We ran PBEsol on the TiAl(11-20) surface (space group P-6m2) (7.1-Å-thick slab) and found that its mean distance to the closest neighbouring atom is 2.719 Å, its distance between the top and bottom atomic planes of the slab is 5.491 Å and its minimum atomic pair distance r<sub>min</sub> is 2.683 Å.
We ran PBEsol on the (001) surface of rock-salt CsCl (space group Fm-3m) (6.9 Å film) and found that its distance between the top and bottom atomic planes of the slab is 3.417 Å.